Computed values

MgAg2GeTe4 [I-42m], (100) surface, 12.7 Å film by WC -> VBM depth below vacuum 5.40 eV
ZrTiO4 [P-421m], (100) surface, 7.1 Å film by OFR2 -> VBM depth below vacuum 7.36 eV
Zr4S5SeTe2 [Pm], sheet, 1 layer by r²SCAN+D3(BJ) -> VBM depth below vacuum 5.35 eV
CdSnSb2, (110) film, t ≈ 14 Å, outermost Sb atoms replaced with As by PBEsol -> VBM depth below vacuum 4.63 eV
GaAl2PSb2(100) surface [Imm2], film thickness 4.2 Å by LDA -> VBM depth below vacuum 5.50 eV
Na5Cl4Br [C2/m], (110) surface, 3.8 Å film by r2SCAN -> VBM depth below vacuum 6.79 eV
LiAuC2(11-20) surface [P-6m2], film thickness 9.4 Å by PBEsol -> VBM depth below vacuum 5.91 eV
alpha-Zr2N2S(11-20) surface, film thickness 3.6 Å by WC -> VBM depth below vacuum 4.61 eV
MgHg2Se3(100) surface [Imm2], film thickness 8.6 Å by LDA -> VBM depth below vacuum 5.74 eV
SrHN(100) surface [I4mm], film thickness 9.4 Å by r2SCAN -> VBM depth below vacuum 1.97 eV
SiSn [I213], (110) surface, 10.1 Å film, hydrogen-capped by HSE06 -> VBM depth below vacuum 4.67 eV
AuI [C2/m], sheet, 4 layers by r²SCAN+D3(BJ) -> VBM depth below vacuum 4.83 eV
PdN2O6 [P21/c], sheet, 2 layers by HISS -> VBM depth below vacuum 9.17 eV
AgHg2AlS4(100) surface [I-42m], film thickness 11.5 Å by HSE06 -> VBM depth below vacuum 7.03 eV
KAsF6(001) surface [C2/m], film thickness 12.6 Å by HISS -> VBM depth below vacuum 12.30 eV
Mg2AgGaSe4 [I-42m], (100) surface, 6.0 Å film by HISS -> VBM depth below vacuum 6.71 eV
Al2SiTe(110) surface [I-42d], film thickness 14.7 Å by r2SCAN -> VBM depth below vacuum 5.14 eV
CaPb2Br6, neutral Pb-on-Br antisite (next to 3 Pb) in a sheet, 27-atom cell by HSE06 (remark: doubtful) -> VBM depth below vacuum 5.62 eV
Sr3PbTe4(110) surface [P4/mmm], film thickness 16.4 Å by r²SCAN+rVV10 -> VBM depth below vacuum 4.72 eV
SrThBr6 [Pmma], sheet, 1-layer by rVV10 -> VBM depth below vacuum 6.71 eV
In2Al3P3Sb2 [R3m], (11-20) surface, 6.2 Å film by HISS -> VBM depth below vacuum 5.58 eV
Sc2InAlN4 [P4/mmm], (110) surface, 6.7 Å film by HSE06 -> VBM depth below vacuum 4.43 eV
MoTlOCl4 [C2], sheet, 1-layer by HSE12s -> VBM depth below vacuum 7.53 eV
Rb2LiCrI6, (10-10) film, about 14 Å thick (on the ordered crystal's own axes), with Cl for the outermost I by r2SCAN -> VBM depth below vacuum 5.38 eV